Calculated properties

Ni₂AgSi, thin film exposing the (110) face, slab thickness of about 8 Å, indexed in the ordered cell, Ag atoms nearest the surface replaced with Zn by r²SCAN → work function 4.62 eV